1. the reactant complex of the gas-phase ligand exchange TiH2I2 + BH3 → TiH3I + BH2I, singlet: ωB97X-D3(BJ) Mayer bond order of the additional H–B bond between the two reactants 0.68, net Hirshfeld charge on the first reactant moiety 0.09 e